Calculated properties

[ωB97M-V/SMD//B3LYP-D4 with no outer waters] [MoCl2(OH)(H2O)3] in water, octahedral coordination, spin quartet: Wiberg bond order from Mo to Cl = 0.53, Wiberg bond order from Mo to hydroxide = 0.67, lowest Wiberg bond order from Mo to water = 0.26, highest Wiberg bond order from Mo to water = 0.33
[ωB97M-V/SMD//B3LYP-D4 with no outer waters] aqueous species MoCl(OH)5²⁻, six-coordinate octahedral, total spin 1: Wiberg bond order from Mo to Cl = 0.44, lowest Wiberg bond order from Mo to hydroxide = 0.57, highest Wiberg bond order from Mo to hydroxide = 0.62